Computed values

Measurements on TaSeS (1T, P-3m1) find a band gap of 0 eV (a metal, no gap). When TaSeS in #186 is calculated with vdW-DF3-opt2, the calculated E_gap is 0.00 eV. We ran PBEsol on NaIn(OH)4 in #1 and found that its calculated minimum direct energy gap is 3.05 eV. When zinc bromide in #152 (temperature: 300) is calculated with Boltzmann equation in PET-MAD, on a structure that the potential relaxed and DFT didn't, the coherence (tunnelling) conductivity normalised to total κ_L at room temperature (BTE, MLIP force constants) is 38 %, the Γ_4ph/Γ_total of heat-carrying modes (300 K, BTE, ML potential) is 39 % and the phonon MFP at 50% of cumulative κ_L at room temperature from the Boltzmann transport equation with an MLIP is 2.3 nm. We ran r²SCAN, averaged at 300 K on zirconium dibromide in #194 and found that its avg. m_h* is 0.67 m_0. When Sr2CaCd3Sb4 in #122 is calculated with r²SCAN, the cell volume per atom is 29.4 Å³ per atom. We ran r²SCAN on potassium peroxide in #189 and found that its hydrostatic piezoelectric strain constant is 0.0 pC/N, its highest piezoelectric charge constant in shear is 11.9 pC/N and its k²_max (thickness-shear mode) is 4.0 %. We ran PBEsol on MgGa2 in P-62m and found that its calculated E_gap is 0.00 eV. We ran r²SCAN+rVV10 on vanadyl hydroxide in #15 and found that its enthalpy of formation is -1.87 eV atom⁻¹. As measured, BaO (Fm-3m) has a band gap of 3.8 eV. We ran evGW0 on rock-salt BaO in Fm-3m and found that its calculated E_gap is 4.06 eV. When KIn2F7 in #65 is calculated with r²SCAN, the enthalpy of formation is -2.91 eV atom⁻¹. When KNa2PO4 in P21/m is calculated with r²SCAN, of the electrons alone, at long wavelengths, the birefringence magnitude is 0.015 and the refr. index is 1.519. When CaGe2O5 in P-1 is calculated with r²SCAN, the conduction-band effective mass is 0.37 m_0.